Within r2SCAN with the gap of HSE06, with independent particles, TaOsSb (space group F-43m) (gap: HSE06, wavelength: 248, period: 100, width: 30, height: 150) is found to have a film's refractive index n at 248 nm of 3.73 and a film's extinction coefficient k at 248 nm of 2.73.
Cs4VSe4 (space group P-43n) was studied in HSE06, where its theoretical band gap equals 1.9 eV.
A (111)-oriented surface of PdF2-type CoF2 was studied in r2SCAN, where its surface energy equals 0.6 J/m2.
The (102) surface of MgIn2SiP4 (space group I-42m) was studied in r2SCAN, where its ionization energy equals 5.5 eV.
Cu10Si3 (space group P-43m) was studied in r2SCAN, for the best-conducting or the mean polarisation (remark: above a zero of ε1 at 0.62 eV that is too damped to count), where its energy of the lowest plasmon for the best-conducting or the mean polarisation equals 16.36 eV.
Within Boltzmann equation in PET-OMat, on a structure that the potential relaxed and DFT didn't, MgNiO2 (space group Fd-3m) (temperature: 300) is found to have a mean lattice thermal conductivity at 300 K by the Boltzmann equation in a learned potential of 18.66 W/(m K), a lattice thermal conductivity in its best direction at 300 K by the Boltzmann equation in a learned potential of 18.66 W/(m K), a lattice thermal conductivity in its worst direction at 300 K by the Boltzmann equation in a learned potential of 18.66 W/(m K), a ratio of the best direction's lattice thermal conductivity to the worst's at 300 K by the Boltzmann equation in a learned potential of 1.00, a mean lattice thermal conductivity with one isotope of each element at 300 K by the Boltzmann equation in a learned potential of 19.20 W/(m K) and a mean width of the phonons, as a share of their frequency, at 300 K by the Boltzmann equation in a learned potential of 1.32 %.
In3SnO6 (space group Ia-3) was studied in r2SCAN+rVV10, where its contrast of the reflectance between polarisations at 633 nm equals 0 points, its mean ε2 of the transitions between bands from 800 to 2500 nm equals 1.7, its mean absorption of a small sphere in water from 700 to 1350 nm equals 40.7 μm² per μm³ and its mean absorption of a small sphere in water from 400 to 700 nm equals 2.8 μm² per μm³.
Within r2SCAN, the (190) surface of Hf2TiPt3Zn3 (space group Cmcm) is found to have a work function of 4.2 eV.
Within r2SCAN, the (11-1) surface of Cs4Hg3ZnGa4Te12 (space group C2/c) (remark: may be polar) is found to have a surface energy of 0.2 J/m2.
Within r2SCAN+U, KCuRh2O4 (space group P-3m1) is found to have a net magnetic moment of 0.0 μB/atom.
Within HSE06+D3, SiS2F12 (space group Pnnm) is found to have a theoretical band gap of 7.6 eV.
Within Boltzmann equation in r2SCAN+U, Hf2V2O9 (space group C2/m) (temperature: 300) is found to have a mean lattice thermal conductivity in r2SCAN+U at 300 K of 4.60 W/(m K), a lattice thermal conductivity in its worst direction at 300 K by the Boltzmann equation in r2SCAN+U of 4.51 W/(m K), a ratio of the best direction's lattice thermal conductivity to the worst's at 300 K by the Boltzmann equation in r2SCAN+U of 1.05, a mean width of the phonons, as a share of their frequency, in r2SCAN+U at 300 K of 2.8 % and a share of the lattice thermal conductivity that is tunnelling between modes at 300 K by the Boltzmann equation in r2SCAN+U of 8.50 %.
delafossite CuRhO2 (temperature: 300) was studied in r2SCAN, where its lattice thermal conductivity in its best direction at 300 K by the Boltzmann equation in r2SCAN equals 80.68 W/(m K), its mean lattice thermal conductivity with one isotope of each element at 300 K by the Boltzmann equation in r2SCAN equals 81.82 W/(m K), its share of the heat-carrying phonons' scattering that is by four-phonon collisions at 300 K by the Boltzmann equation in r2SCAN equals 19.0 %, its free path beyond which half of the heat is carried at 300 K by the Boltzmann equation in r2SCAN equals 108.1 nm, its lattice thermal conductivity along a at 300 K by the Boltzmann equation in r2SCAN equals 80.68 W/(m K) and its lattice thermal conductivity along b at 300 K by the Boltzmann equation in r2SCAN equals 80.68 W/(m K).
Within r2SCAN, Nb5SeS4 (space group P-6m2) (spin-orbit: if heavy) is found to have a resistivity at 300 K of a square wire 8 nm wide in r2SCAN, with any correction for spin-orbit coupling of 29.4 μΩ cm.
Sr3CaSc3In4GaO16 (space group Pm) was studied in r2SCAN, where its net magnetic moment equals 0.0 μB/atom.
Within r2SCAN+U+rVV10, CaCuO2 (space group Cmcm) is found to have a net magnetic moment of 0.0 μB/atom.
PbCoSiO4 (space group Cc) was studied in r2SCAN+U, where its formation energy equals -2.1 eV/atom.
Within r2SCAN+D4, Y5N3F4 (space group R-3m) is found to have a theoretical band gap of 0.0 eV.
K6Ta3Nb3O12(BO3)4 (space group Pm) was studied in at 0 K, r2SCAN, where its largest clamped Pockels coefficient r equals 27.82 pm/V, its largest clamped n³r over the permittivity along the field equals 3.18 pm/V and its clamped n³r in the best direction equals 231.6 pm/V.
A (031)-oriented surface of GeAs2S (space group Pmn21) was studied in r2SCAN+rVV10 (remark: may be polar), where its surface energy equals 0.5 J/m2.
Within r2SCAN, TlInF6 (space group Pmn21) is found to have a formation energy of -2.4 eV/atom.
Na2HgCl4 (space group Cmmm) was studied in r2SCAN+rVV10, where its volume equals 24 Å³/atom.
Within r2SCAN, Bi4Pt4O13 (space group F-43m) is found to have a theoretical band gap of 0.0 eV.
A (110)-oriented surface of CuCo2O4 (space group I41/amd) was studied in r2SCAN (remark: may be polar), where its surface energy equals 1.7 J/m2.